{"compound": "calcium cobalt oxide CaCo2O4", "space_group": "Cmcm", "method": "r2SCAN+U", "calculated band-gap energy [eV]": 1.58}
{"compound": "KYP2S6", "space_group": "P21", "method": "r2SCAN", "mean atomic volume [Å3/atom]": 24.1}